harmonic transition-state theory on rev-vdW-DF2 run on surface reaction O2(a) → 2 O(a) on ruthenium (0001) precovered with 1.3 hfac per square nanometre, 1.59 nm² cell, hfac: hexafluoroacetylacetonate (remark: this method missed its lab check on clean surfaces' barriers; any barrier to entering the layer is left out; no saddle was found on the path) finished: log10(reaction probability per collision from the gas) at 300 °C, site blocking by the layer ignored = 0.0